Simulation summary

Compound & Symmetry & Method & Calculated least direct gap [eV] \\
\hline
MoN2F5 & Immm & r2SCAN+U+rVV10 & 1.69 \\